formula  symmetry  theory  average Drude plasma frequency [eV]
Nb6Cu4Ga3  P212121  r2SCAN, from the Fermi surface  1.24